First-principles data

La5AgZn4 [P4/mmm] was studied in HSE12s, where its average DOS within approximately ±0.2 eV of the Fermi level equals 0.892 states/eV per atom.

Within PBEsol, W2PtPd3 [Pmm2] is found to have an average DOS within approximately ±0.2 eV of the Fermi level of 0.563 states/eV per atom, a G_Hill of 131.7 GPa, a Young's modulus (Voigt–Reuss–Hill average) of 342.3 GPa, a ν_VRH of 0.299, a longitudinal wave velocity of the polycrystalline aggregate of 5.260 km s⁻¹ and a S-wave velocity of the polycrystalline material of 2.816 km s⁻¹.

The (0001) surface of AgCu2Al4 [R-3m] (slab thickness = 15.3 Å) was studied in LDA (remark: doubtful), where its average DOS within approximately ±0.2 eV of the Fermi level equals 0.309 states/eV per atom.

Within r2SCAN+SOC, the (11-20) surface of Ag6InAl [R-3] (slab thickness = 11.5 Å) is found to have an average DOS within approximately ±0.2 eV of the Fermi level of 0.263 states/eV per atom.

The (101) surface of CuAu-type NbIr (slab thickness = 4.6 Å) was studied in HISS (remark: doubtful: the cells may differ in a second way, such as a distortion that only some of them made, so their differences needn't come from the stated change), where its average DOS within approximately ±0.2 eV of the Fermi level equals 0.650 states/eV per atom.

A slab cut parallel to the (100) plane of RhPd4Ni4 (thickness t ≈ 8 Å (ordered-cell indices), Au substitution at the outermost Ni sites) was studied in PBEsol, where its average DOS within approximately ±0.2 eV of the Fermi level equals 1.256 states/eV per atom, its spin polarisation of the electronic states near the Fermi level equals -53.10 % and its max. atomic spin moment ms equals 0.911 μB.

The (100) surface of ScZrSi [P4/nmm] (slab thickness = 16.0 Å) was studied in r2SCAN+rVV10, where its average DOS within approximately ±0.2 eV of the Fermi level equals 0.819 states/eV per atom.

The (100) surface of U2Ir2In [P4/mbm] (slab thickness = 7.6 Å) was studied in PBEsol, where its average DOS within approximately ±0.2 eV of the Fermi level equals 2.322 states/eV per atom, its spin polarisation of the electronic states near the Fermi level equals 54.70 % and its max. atomic spin moment ms equals 1.885 μB.

The (110) surface of HfZn8 [I4/mmm] (slab thickness = 11.7 Å) was studied in SCAN+rVV10, where its average DOS within approximately ±0.2 eV of the Fermi level equals 0.368 states/eV per atom.

The (110) surface of Ir2Co3 [I4/mmm] (slab thickness = 7.5 Å) was studied in PBEsol, where its average DOS within approximately ±0.2 eV of the Fermi level equals 1.450 states/eV per atom, its spin polarisation of the electronic states near the Fermi level equals -22.55 % and its max. atomic spin moment ms equals 1.817 μB.

The (010) surface of Sc6GeS5 [C2/m] (slab thickness = 11.0 Å) was studied in r2SCAN+SOC, where its average DOS within approximately ±0.2 eV of the Fermi level equals 0.520 states/eV per atom.

Within HSE06, the (001) surface of HfTi4N4 [I4/m] (8.4 Å film) is found to have an average DOS within approximately ±0.2 eV of the Fermi level of 0.347 states/eV per atom.